When the gas-phase dissociation Si(NMe2)(OEt) → Si(OEt) + NMe2 is calculated with PBE0-D3(BJ)//ωB97X-D3(BJ) (remark: not checked against measurements), the energy required to break the bond at T = 0 K is 3.81 eV.

We ran PBE0-D3(BJ)//ωB97X-D3(BJ) on the gas-phase dissociation HfF4(thf) → HfF4 + THF (thf: tetrahydrofuran) (remark: not checked against measurements) and found that its energy required to break the bond at T = 0 K is 0.96 eV.

When the gas-phase dissociation AlMe3(PMe3) → AlMe3 + PMe3 is calculated with ωB97M-V//ωB97X-D3(BJ) (remark: not checked against measurements), the energy required to break the bond at T = 0 K is 0.86 eV.

When the Os + Br dissociation channel of the isolated OsBr molecule is calculated with PBE0-D3(BJ)//ωB97X-D3(BJ) (remark: not checked against measurements; includes a large, rough spin-orbit shift), the energy required to break the bond at T = 0 K is 3.19 eV.